aqueous oxidation of the Si-Si bond of SiH2(NH2)-SiH3 (a cluster model of silicon-rich nitride) by peracetic acid, stepwise oxidation mechanism, 3 additional explicit waters, etchant concentration 1 mol/L by ωB97M-V/SMD//B3LYP-D4 (remark: this method missed its lab check) -> electronic energy of the intermediate adduct with respect to the isolated reactants -79.2 kJ/mol, electronic energy of the second transition state relative to the separated reactants (2 Si-O bonds form, Si-Si breaks and O-O breaks) -31.0 kJ/mol, product complex (PC) electronic energy relative to infinitely separated reactants -622.0 kJ/mol